Relaxed structures from a DFT study of these cases:
- an N vacancy with added 2 H near the interface of SiO2 on the polar faces of Al0.25Ga0.75N
- an N vacancy near the interface of SiO2 on the polar faces of Al0.25Ga0.75N

They can include metastable forms and reference structures, such as a clean host or a free molecule. Learned potentials proposed many of the starting structures, and made any amorphous part.

A periodic cell (Al20Ga59H8N74O73Si33, charge +3), relaxed in r2SCAN:
267
Lattice="11.4786 0 0 -0.4415 11.4701 0 0.8757 -0.6175 24.9292" pbc="T T T"
N 8.478 7.16 0.501
N 2.287 8.823 0.472
N 4.61 11.05 0.601
N 9.392 4.142 0.699
N 3.282 5.701 0.734
N 0.149 6.432 0.718
N 5.403 7.92 0.706
N 6.226 4.88 0.762
N 1.869 0.398 0.883
N 10.362 1.116 0.944
N 7.213 1.887 0.887
N 1.022 3.379 0.862
N 10.74 9.545 0.859
N 7.769 10.312 0.861
N 4.119 2.678 0.974
Ga 10.278 7.694 1.232
Ga 4.081 9.288 1.218
Ga 3.731 0.829 1.31
Ga 11.143 4.685 1.34
Ga 8.017 5.39 1.251
Ga 1.908 7.015 1.27
Ga 7.205 8.5 1.304
Al 1.037 10.049 1.283
Ga 6.777 0.067 1.352
Ga 9.005 2.377 1.404
Ga 2.772 3.961 1.427
Al 5.005 6.159 1.381
Al 9.474 10.839 1.437
Al 0.582 1.64 1.459
Ga 5.899 3.156 1.5
N 10.269 7.706 3.231
N 1.092 9.966 3.215
N 6.767 0.07 3.332
N 3.718 0.835 3.316
N 0.619 1.627 3.334
N 11.165 4.674 3.301
N 8.028 5.434 3.256
N 4.996 6.203 3.294
N 1.964 6.996 3.274
N 7.152 8.468 3.267
N 4.098 9.213 3.253
N 9.442 10.778 3.325
N 8.972 2.389 3.362
N 5.904 3.192 3.425
N 2.799 3.985 3.375
Ga 1.933 0.306 3.865
Ga 10.318 1.107 3.925
Ga 4.115 2.647 3.924
Ga 1.024 3.417 3.941
Ga 9.385 4.196 3.914
Al 6.314 4.964 3.915
Al 3.253 5.736 3.91
Ga 0.159 6.466 3.87
Ga 8.508 7.206 3.883
Al 5.42 7.969 3.858
Al 2.369 8.74 3.88
Ga 10.778 9.485 3.862
Ga 7.664 10.249 3.902
Ga 4.567 11 3.912
Ga 7.209 1.865 3.951
N 1.923 0.312 5.837
N 6.323 4.961 5.83
N 3.226 5.744 5.836
N 5.414 8.003 5.79
N 2.393 8.712 5.831
N 10.782 9.498 5.836
N 10.317 1.091 5.885
N 7.199 1.833 5.907
N 4.114 2.646 5.885
N 0.994 3.416 5.89
N 9.439 4.197 5.88
N 0.183 6.432 5.873
N 8.515 7.232 5.856
N 7.635 10.281 5.886
N 4.598 10.987 5.967
Al 6.81 0.082 6.428
Ga 3.666 0.859 6.41
Ga 8.988 2.387 6.442
Ga 2.774 3.945 6.441
Al 11.181 4.672 6.435
Al 1.917 6.963 6.436
Ga 10.296 7.725 6.439
Al 4.123 9.197 6.419
Ga 9.439 10.759 6.446
Ga 0.611 1.6 6.468
Ga 5.9 3.173 6.461
Ga 8.084 5.45 6.499
Ga 5.008 6.228 6.495
Ga 7.17 8.483 6.489
Ga 1.063 10.004 6.466
N 11.187 4.629 8.333
N 6.799 0.103 8.376
N 3.674 0.88 8.429
N 0.663 1.536 8.444
N 8.986 2.363 8.389
N 5.873 3.207 8.439
N 2.812 3.887 8.394
N 1.927 6.943 8.377
N 10.262 7.757 8.403
N 4.165 9.196 8.399
N 9.442 10.745 8.419
N 8.048 5.432 8.474
N 5.06 6.236 8.527
N 7.107 8.464 8.486
N 1.098 10.061 8.473
Ga 4.569 11.035 8.575
Al 4.13 2.665 8.929
Ga 0.083 6.432 8.899
Ga 10.32 1.085 8.962
Ga 7.215 1.914 8.995
Ga 1.036 3.362 9.02
Ga 9.423 4.152 8.995
Ga 3.28 5.646 9.012
Ga 2.388 8.726 8.997
Ga 7.658 10.243 8.986
Al 1.981 0.339 9.06
Al 6.334 4.933 9.094
Ga 8.505 7.233 9.095
Ga 10.795 9.502 9.054
Al 5.409 7.991 9.194
N 4.111 2.719 10.773
N 11.555 6.434 10.827
N 10.305 1.094 10.914
N 9.439 4.079 10.931
N 7.651 10.263 10.932
N 2.075 0.354 11.038
N 7.277 1.922 10.989
N 0.991 3.264 10.983
N 3.197 5.669 11.029
N 2.335 8.569 10.983
N 6.356 4.888 11.058
Al 1.797 6.83 11.107
N 8.51 7.256 11.053
N 10.851 9.551 11.076
H 5.09 -0.069 11.22
N 5.301 8.036 11.245
Ga 9.444 10.774 11.428
Al 9.048 2.365 11.5
Ga 11.203 4.637 11.5
Ga 6.915 0.163 11.567
Ga 3.804 1.082 11.639
Al 0.584 1.499 11.562
Ga 5.83 3.081 11.567
Ga 8.176 5.412 11.622
Ga 1.204 10.021 11.614
Ga 2.735 3.86 11.654
Ga 5.011 6.09 11.746
Ga 10.32 7.713 11.734
Ga 7.19 8.511 11.754
Al 3.746 8.648 12.197
O 5.007 1.951 13.054
O 11.741 0.857 13.175
H 2.772 3.67 13.165
O 11.447 5.151 13.232
O 2.591 9.862 13.155
O 6.962 -0.007 13.326
O 9.375 2.12 13.315
O 8.743 5.275 13.331
H 10.513 7.824 13.252
O 7.454 8.944 13.515
O 5.098 5.89 13.57
O 9.064 11.028 13.872
Si 10.399 0.933 14.047
H 9.382 2.912 13.95
Si 10.133 5.278 14.138
O 3.587 7.857 14.058
Si 7.465 10.427 14.126
Si 5.17 2.345 14.663
O 6.413 3.428 14.672
Si 3.032 9.348 14.68
Si 4.224 6.407 14.808
O 4.367 10.174 14.9
O 10.075 3.868 14.991
O 3.737 2.924 15.134
O 2.944 5.445 15.099
O 10.195 6.482 15.217
O 10.717 1.472 15.518
O 5.539 1.106 15.619
O 1.118 3.414 15.575
O 6.862 10.551 15.624
Si 2.65 3.961 15.751
O 7.768 5.671 15.789
O 2.017 9.217 15.881
Si 5.321 11.005 15.927
Si 11.078 3.02 15.969
Si 7.093 4.177 15.972
O 5.004 6.761 16.205
Si 8.982 6.702 16.264
O 8.736 8.315 16.428
O 11.064 9.6 16.626
O 8.087 3.111 16.666
O 5.834 4.427 16.959
Si 1.058 9.257 17.241
O 2.853 4.043 17.313
Si 9.587 9.408 17.308
O 4.79 10.568 17.365
O 10.566 3.226 17.485
O 8.781 10.802 17.521
Si 5.548 5.911 17.559
O 9.443 6.207 17.725
Si 9.01 3.055 18.015
O 1.094 7.811 17.98
O 1.576 10.432 18.24
O 6.895 6.375 18.373
O 4.357 5.779 18.622
O 8.862 1.639 18.736
Si 8.57 0.06 18.85
Si 3.164 4.676 18.75
O 9.923 8.924 18.815
Si 8.376 5.845 18.896
Si 5.005 10.954 18.938
O 7.011 -0.203 19.014
O 8.487 4.223 19.015
O 4.644 0.866 19.189
O 1.869 5.507 19.221
Si 1.385 7.037 19.411
O 3.593 3.414 19.64
Si 1.803 -0.376 19.739
O 2.183 1.197 19.822
O 4.546 9.659 19.814
Si 3.671 1.854 20.046
O 2.571 7.874 20.105
Si 10.019 9.86 20.157
O 11.319 10.808 20.157
O 8.787 10.888 20.178
O 8.842 6.55 20.26
O 11.529 6.888 20.32
Si 3.335 9.134 20.773
O 2.301 10.378 20.837
Si 10.126 7.146 21.069
O 9.994 8.747 21.307
O 4.295 1.921 21.53
O 5.787 -0.238 22.06
O 3.676 8.687 22.298
Si 5.225 1.164 22.599
O 10.049 6.45 22.552
O 5.345 4.188 23.232
O 1.569 7.293 23.244
O 6.148 8.634 23.179
O 11.461 4.28 23.293
O 6.419 1.929 23.395
O 10.186 1.904 23.397
O 8.768 4.102 23.403
O 2.744 4.674 23.357
O 7.371 6.241 23.415
O 1.542 0.867 23.513
Ga 6.006 10.378 23.506
O 8.192 -0.567 23.583
O 4.654 6.606 23.559
O 8.721 8.316 23.59
Si 2.7 8.366 23.575
O 10.329 10.334 23.638
O 4.128 0.617 23.744
Ga 7.007 3.709 23.73
Ga 1.188 5.558 23.681
Si 8.928 6.727 23.689
O 1.977 9.839 23.7
Si 10.198 3.452 23.804
Ga 11.273 0.58 23.883
Si 4.193 5.063 23.853
Si 6.128 7.23 23.85
Si 2.706 -0.076 24.042
Si 8.852 9.846 24.009
H 8.051 1.239 24.789
H 1.928 2.749 24.765
H 11.561 9.023 24.767
H 5.095 2.099 24.888

A periodic cell (Al20Ga59H8N74O73Si33, charge +1), relaxed in r2SCAN:
267
Lattice="11.4786 0 0 -0.4415 11.4701 0 0.8757 -0.6175 24.9292" pbc="T T T"
N 2.286 8.842 0.425
N 8.474 7.183 0.506
N 4.607 11.065 0.56
N 9.385 4.166 0.66
N 6.226 4.904 0.72
N 3.281 5.724 0.693
N 0.142 6.452 0.677
N 5.409 7.937 0.661
N 1.86 0.421 0.845
N 7.206 1.914 0.841
N 1.017 3.403 0.821
N 10.739 9.564 0.819
N 7.768 10.331 0.827
N 10.361 1.142 0.905
N 4.112 2.707 0.928
Ga 8.012 5.407 1.239
Ga 1.904 7.034 1.234
Ga 10.278 7.715 1.212
Ga 4.079 9.301 1.183
Al 1.036 10.071 1.248
Ga 6.775 0.095 1.314
Ga 3.727 0.856 1.27
Ga 11.137 4.706 1.308
Al 5.003 6.18 1.35
Ga 7.197 8.523 1.287
Al 0.579 1.668 1.429
Ga 8.997 2.4 1.367
Ga 2.767 3.986 1.397
Al 9.475 10.862 1.399
Ga 5.889 3.181 1.466
N 8.011 5.454 3.227
N 1.956 7.019 3.23
N 10.257 7.727 3.193
N 7.137 8.49 3.233
N 4.089 9.234 3.193
N 1.084 9.991 3.171
N 6.758 0.105 3.274
N 3.707 0.867 3.255
N 0.611 1.662 3.297
N 8.957 2.423 3.315
N 2.789 4.011 3.335
N 11.154 4.701 3.26
N 4.986 6.227 3.256
N 9.434 10.806 3.275
N 5.884 3.223 3.381
Ga 1.929 0.337 3.834
Ga 0.151 6.49 3.842
Al 5.402 7.993 3.833
Al 2.364 8.766 3.843
Ga 10.765 9.508 3.822
Ga 10.304 1.14 3.879
Ga 7.19 1.902 3.917
Ga 4.099 2.669 3.908
Ga 1.018 3.454 3.92
Ga 9.377 4.225 3.893
Al 6.294 4.986 3.901
Al 3.244 5.756 3.887
Ga 8.492 7.227 3.857
Ga 7.648 10.279 3.856
Ga 4.553 11.03 3.866
N 1.91 0.348 5.791
N 10.291 1.134 5.819
N 9.426 4.238 5.848
N 6.291 4.983 5.806
N 3.212 5.76 5.802
N 0.172 6.462 5.825
N 8.492 7.247 5.815
N 5.387 8.03 5.752
N 2.385 8.744 5.778
N 10.751 9.515 5.777
N 7.61 10.308 5.813
N 4.583 11.02 5.849
N 7.172 1.881 5.856
N 4.088 2.665 5.856
N 0.983 3.466 5.86
Al 6.774 0.115 6.364
Ga 3.674 0.86 6.411
Ga 0.587 1.645 6.413
Ga 8.962 2.426 6.407
Al 11.167 4.715 6.429
Al 1.91 6.99 6.399
Ga 10.274 7.735 6.401
Ga 7.148 8.51 6.445
Al 4.118 9.261 6.395
Ga 1.035 10.03 6.4
Ga 9.41 10.799 6.371
Ga 5.857 3.201 6.474
Ga 2.768 3.966 6.461
Ga 8.048 5.468 6.488
Ga 4.981 6.258 6.495
N 6.811 0.152 8.241
N 8.963 2.424 8.34
N 11.167 4.691 8.324
N 1.918 6.974 8.31
N 4.156 9.259 8.333
N 9.409 10.796 8.317
N 3.652 0.873 8.385
N 0.611 1.605 8.358
N 2.804 3.91 8.42
N 10.229 7.746 8.352
N 7.092 8.485 8.423
N 1.027 10.08 8.378
N 5.811 3.231 8.453
N 7.989 5.441 8.452
N 5.022 6.266 8.508
Ga 4.615 11.084 8.777
Al 1.909 0.379 8.947
Ga 10.28 1.128 8.902
Ga 7.191 1.942 8.946
Ga 0.108 6.488 8.922
Ga 2.368 8.768 8.896
Ga 10.704 9.515 8.935
Ga 7.632 10.285 8.892
Al 4.081 2.631 9.01
Ga 1.008 3.406 9.011
Ga 9.397 4.203 8.989
Al 6.273 4.963 9.139
Ga 3.242 5.692 9.06
Ga 8.466 7.234 9.064
Al 5.378 8.035 9.147
H 5.04 11.192 10.44
N 1.817 0.372 10.839
N 10.22 1.141 10.846
N 0.121 6.518 10.85
N 7.652 10.275 10.82
N 7.247 1.951 10.912
N 4.031 2.515 10.863
N 9.413 4.139 10.927
N 2.285 8.722 10.854
N 10.679 9.526 10.94
N 0.951 3.312 10.967
N 8.463 7.229 11.013
N 6.258 4.942 11.119
N 3.158 5.711 11.065
N 5.258 8.15 11.141
Ga 0.983 10.053 11.214
Al 1.832 6.966 11.281
Ga 6.871 0.161 11.399
Al 8.983 2.412 11.442
Ga 9.373 10.822 11.378
Al 0.495 1.541 11.47
Ga 11.197 4.707 11.498
Ga 5.753 3.068 11.589
Ga 7.149 8.538 11.634
Ga 3.688 0.654 11.675
Ga 2.735 3.8 11.673
Ga 8.112 5.42 11.68
Ga 10.249 7.728 11.703
Ga 4.92 6.24 11.854
Al 3.775 9.217 11.925
O 6.771 -0.237 13.132
O 11.659 0.936 13.096
O 5.388 2.181 13.151
H 2.758 3.751 13.198
O 11.428 5.21 13.236
H 10.44 7.876 13.217
O 9.281 2.172 13.28
O 8.739 5.232 13.391
O 2.853 8.866 13.376
O 7.561 8.875 13.387
O 4.958 6.302 13.689
O 8.962 11.09 13.69
H 9.232 2.949 13.892
Si 10.326 0.97 13.969
Si 7.396 10.355 13.964
Si 10.143 5.273 14.191
Si 5.351 2.381 14.737
O 6.464 3.55 15.002
Si 3.111 9.111 14.971
O 4.199 10.307 14.978
O 10.204 3.875 15.061
O 3.83 2.722 15.182
O 3.107 5.244 15.246
Si 4.334 6.329 15.184
O 10.198 6.482 15.275
O 10.685 1.423 15.459
O 6.841 10.428 15.475
O 5.798 1.109 15.622
O 1.242 3.251 15.623
O 3.693 7.756 15.57
Si 2.784 3.767 15.827
O 1.805 9.478 15.857
Si 5.35 10.993 15.883
Si 11.175 2.928 15.961
O 7.956 5.454 16.098
Si 7.273 3.981 16.322
O 5.382 6.163 16.431
Si 9.075 6.604 16.431
O 8.659 8.179 16.584
O 10.866 9.666 16.707
O 8.338 2.854 16.785
Si 0.919 9.391 17.215
O 3.049 3.808 17.398
Si 9.434 9.349 17.419
O 4.979 10.618 17.397
O 10.793 3.046 17.53
O 6.218 4.042 17.554
O 8.508 10.661 17.677
Si 5.777 5.565 17.899
O 9.646 6.189 17.887
O 1.02 7.953 17.994
Si 9.271 2.872 18.127
O 1.402 10.56 18.25
O 7.082 6.18 18.688
Si 3.166 4.61 18.78
Si 5.409 -0.379 18.945
O 9.135 1.493 18.93
O 1.885 5.576 18.94
O 4.486 5.56 18.852
O 9.856 8.87 18.91
Si 8.493 0.015 19.027
Si 8.616 5.702 19.049
O 4.453 0.924 19.111
O 8.807 4.086 19.102
O 6.915 0.111 19.231
Si 1.446 7.084 19.315
Si 1.662 -0.379 19.786
O 3.313 3.426 19.846
O 4.502 9.795 19.82
O 2.07 1.167 20.011
O 2.714 7.825 19.983
Si 3.548 1.855 20.103
Si 9.954 9.801 20.243
O 11.165 10.861 20.208
O 8.622 10.699 20.328
O 9.066 6.386 20.429
O 11.71 6.876 20.389
Si 3.317 9.135 20.716
O 2.142 10.243 20.805
Si 10.318 7.101 21.164
O 10.12 8.691 21.381
O 4.332 1.904 21.509
O 5.792 -0.243 22.064
O 3.666 8.694 22.247
Si 5.25 1.166 22.588
O 10.215 6.478 22.69
O 6.169 8.635 23.123
O 5.346 4.185 23.207
O 1.568 7.312 23.209
O 8.784 4.114 23.348
O 11.505 4.231 23.263
O 2.748 4.712 23.315
O 6.447 1.943 23.365
O 10.169 1.907 23.369
O 7.418 6.254 23.384
O 1.543 0.884 23.466
O 4.689 6.61 23.509
Si 2.697 8.389 23.531
Ga 6.011 10.368 23.496
O 8.195 -0.558 23.553
Ga 1.175 5.574 23.645
O 8.733 8.33 23.562
O 10.33 10.354 23.607
O 4.13 0.642 23.725
Ga 7.02 3.731 23.698
Si 8.97 6.748 23.701
O 1.984 9.864 23.66
Ga 11.277 0.599 23.849
Si 10.204 3.457 23.769
Si 4.2 5.081 23.816
Si 6.159 7.236 23.808
Si 2.706 -0.053 24.011
Si 8.855 9.861 23.983
H 8.041 1.27 24.744
H 1.921 2.779 24.724
H 11.562 9.033 24.726
H 5.082 2.14 24.844

A periodic cell (Al20Ga59H8N74O73Si33, charge +2, net moment 1 μB), relaxed in r2SCAN:
267
Lattice="11.4786 0 0 -0.4415 11.4701 0 0.8757 -0.6175 24.9292" pbc="T T T"
N 2.272 8.829 0.435
N 8.462 7.172 0.5
N 4.59 11.052 0.565
N 9.371 4.153 0.666
N 6.212 4.891 0.728
N 3.266 5.713 0.697
N 0.129 6.439 0.678
N 5.394 7.925 0.664
N 7.19 1.899 0.85
N 1.004 3.391 0.825
N 10.724 9.551 0.824
N 7.749 10.315 0.831
N 1.846 0.41 0.855
N 10.345 1.131 0.914
N 4.098 2.694 0.941
Ga 7.999 5.397 1.23
Ga 1.889 7.021 1.232
Ga 10.263 7.702 1.204
Ga 4.064 9.289 1.181
Al 1.02 10.059 1.246
Ga 6.758 0.079 1.311
Ga 3.712 0.843 1.269
Ga 11.124 4.694 1.302
Al 4.988 6.169 1.348
Ga 7.183 8.507 1.282
Al 0.564 1.655 1.43
Ga 8.98 2.387 1.367
Ga 2.753 3.975 1.396
Al 9.457 10.849 1.394
Ga 5.877 3.168 1.469
N 7.996 5.441 3.224
N 1.94 7.005 3.236
N 10.242 7.712 3.193
N 7.121 8.476 3.237
N 4.072 9.22 3.204
N 1.069 9.977 3.178
N 6.739 0.087 3.28
N 3.691 0.851 3.267
N 0.598 1.645 3.303
N 8.938 2.406 3.322
N 2.773 3.996 3.34
N 11.138 4.686 3.26
N 4.969 6.213 3.26
N 9.414 10.789 3.278
N 5.869 3.206 3.391
Ga 1.913 0.321 3.832
Ga 0.134 6.475 3.835
Ga 8.478 7.213 3.848
Al 5.386 7.979 3.829
Al 2.347 8.75 3.841
Ga 10.749 9.492 3.812
Ga 10.288 1.124 3.869
Ga 7.173 1.88 3.917
Ga 4.083 2.654 3.903
Ga 1 3.439 3.912
Ga 9.359 4.211 3.881
Al 6.281 4.973 3.889
Al 3.227 5.742 3.882
Ga 7.629 10.264 3.853
Ga 4.537 11.014 3.866
N 1.897 0.329 5.806
N 10.277 1.115 5.815
N 9.407 4.222 5.839
N 6.279 4.969 5.8
N 3.193 5.744 5.805
N 0.152 6.445 5.828
N 8.476 7.231 5.812
N 5.369 8.014 5.757
N 2.367 8.726 5.79
N 10.737 9.499 5.775
N 7.587 10.294 5.824
N 7.15 1.853 5.87
N 4.071 2.647 5.865
N 0.965 3.448 5.858
N 4.562 11.003 5.871
Al 6.75 0.091 6.379
Ga 3.659 0.846 6.406
Ga 0.57 1.629 6.403
Ga 8.949 2.41 6.385
Ga 2.745 3.951 6.445
Al 11.145 4.695 6.414
Al 1.887 6.971 6.393
Ga 10.256 7.722 6.392
Ga 7.134 8.49 6.432
Al 4.098 9.242 6.392
Ga 1.015 10.01 6.395
Ga 9.395 10.78 6.355
Ga 5.845 3.189 6.452
Ga 8.036 5.453 6.477
Ga 4.967 6.237 6.476
N 6.781 0.123 8.297
N 8.948 2.406 8.315
N 11.144 4.663 8.312
N 1.891 6.953 8.32
N 10.207 7.738 8.349
N 4.135 9.234 8.349
N 9.396 10.772 8.302
N 3.636 0.872 8.424
N 0.597 1.585 8.357
N 5.801 3.226 8.438
N 2.782 3.896 8.414
N 7.978 5.426 8.448
N 7.078 8.461 8.418
N 1.013 10.06 8.395
N 5.008 6.24 8.501
Ga 4.579 11.055 8.806
Al 1.881 0.357 8.922
Ga 10.256 1.105 8.882
Ga 7.187 1.952 8.918
Ga 0.063 6.458 8.898
Ga 2.344 8.743 8.887
Ga 10.683 9.502 8.946
Ga 7.643 10.243 8.88
Al 4.08 2.654 8.975
Ga 0.984 3.39 9.001
Ga 9.377 4.175 8.985
Ga 3.227 5.675 9.029
Al 6.27 4.947 9.126
Ga 8.454 7.213 9.06
Al 5.372 7.999 9.117
N 10.217 1.116 10.795
N 11.535 6.481 10.825
N 7.649 10.24 10.825
N 1.844 0.35 10.858
N 7.228 1.924 10.879
N 4.053 2.609 10.865
N 9.378 4.105 10.911
N 2.267 8.674 10.87
N 0.939 3.296 10.963
N 3.138 5.706 11.046
N 8.446 7.219 11.015
N 10.668 9.53 10.951
N 6.261 4.903 11.126
N 5.274 8.061 11.115
Ga 6.815 0.106 11.182
Al 1.762 6.906 11.204
Ga 0.97 10.019 11.257
Ga 3.572 0.901 11.452
Al 0.45 1.533 11.474
Al 8.985 2.374 11.504
Ga 11.137 4.667 11.512
Ga 9.373 10.841 11.45
Ga 5.811 3.048 11.608
Ga 7.146 8.508 11.629
Ga 2.671 3.865 11.684
Ga 8.126 5.396 11.693
Ga 10.231 7.71 11.71
Ga 4.924 6.15 11.847
Al 3.79 8.889 11.915
H 3.84 11.147 12.157
O 6.805 -0.043 13.073
O 11.631 0.89 13.069
O 5.506 2.09 13.214
O 9.252 2.138 13.203
H 2.786 3.747 13.196
O 11.415 5.197 13.223
H 10.425 7.904 13.217
H 6.354 0.84 13.346
O 8.742 5.341 13.389
O 7.329 8.997 13.382
O 2.898 9.059 13.375
O 4.897 6.343 13.665
O 8.958 11.08 13.666
Si 10.261 1.101 13.912
Si 7.421 10.456 13.991
Si 10.137 5.28 14.208
Si 5.351 2.487 14.798
O 6.46 3.649 14.984
Si 3.14 9.233 14.992
O 4.227 10.436 15
O 3.818 2.847 15.098
O 10.245 3.995 15.179
Si 4.31 6.389 15.187
O 10.197 6.565 15.224
O 3.056 5.336 15.261
O 10.694 1.472 15.413
O 3.731 7.856 15.515
O 6.842 10.619 15.469
O 1.254 3.272 15.648
O 5.769 1.221 15.701
Si 2.761 3.843 15.834
O 1.835 9.561 15.876
Si 5.786 -0.369 15.961
Si 11.168 2.954 15.972
O 7.967 5.529 16.079
Si 7.316 4.047 16.302
O 5.359 6.218 16.422
Si 9.104 6.67 16.405
O 8.678 8.247 16.571
O 10.889 9.72 16.723
O 8.346 2.897 16.776
Si 0.937 9.442 17.236
O 3.119 3.846 17.385
Si 9.455 9.399 17.431
O 4.991 10.657 17.444
O 6.239 4.099 17.519
O 10.808 3.01 17.554
O 8.514 10.7 17.698
Si 5.793 5.614 17.884
O 9.666 6.248 17.862
O 1.047 7.991 17.987
Si 9.276 2.899 18.125
O 1.427 10.598 18.279
O 7.099 6.237 18.657
Si 3.197 4.643 18.779
O 1.91 5.606 18.913
O 4.515 5.595 18.855
O 9.878 8.909 18.918
Si 5.419 -0.36 19.009
O 9.099 1.538 18.953
Si 8.632 5.752 19.02
Si 8.504 0.046 19.058
O 8.822 4.137 19.075
O 4.464 0.943 19.157
O 6.926 0.115 19.281
Si 1.453 7.105 19.307
Si 1.677 -0.345 19.815
O 3.331 3.456 19.842
O 4.509 9.796 19.845
O 2.077 1.203 20.039
O 2.708 7.847 20
Si 3.552 1.89 20.13
O 11.182 10.888 20.235
Si 9.974 9.826 20.261
O 9.067 6.428 20.409
O 11.713 6.882 20.373
O 8.645 10.728 20.352
Si 3.315 9.149 20.739
O 2.159 10.276 20.833
Si 10.324 7.116 21.157
O 10.145 8.707 21.39
O 4.322 1.94 21.544
O 5.776 -0.23 22.066
O 3.66 8.7 22.269
Si 5.235 1.173 22.607
O 10.208 6.473 22.677
O 6.159 8.628 23.128
O 5.339 4.184 23.209
O 1.56 7.3 23.213
O 11.495 4.218 23.271
O 2.736 4.698 23.319
O 6.432 1.937 23.397
O 10.147 1.896 23.378
O 8.774 4.117 23.36
O 7.404 6.246 23.383
O 1.528 0.876 23.479
O 4.672 6.605 23.515
Si 2.684 8.379 23.54
Ga 5.994 10.363 23.488
O 8.177 -0.566 23.561
Ga 1.164 5.562 23.641
O 8.722 8.319 23.557
O 10.315 10.345 23.626
O 4.116 0.629 23.737
Ga 7.01 3.728 23.701
Si 8.96 6.736 23.688
O 1.962 9.85 23.68
Si 10.191 3.447 23.772
Si 4.187 5.072 23.815
Si 6.145 7.227 23.806
Ga 11.26 0.591 23.851
Si 2.691 -0.064 24.018
Si 8.838 9.849 23.984
H 1.908 2.763 24.728
H 11.547 9.023 24.731
H 8.022 1.259 24.752
H 5.076 2.128 24.857
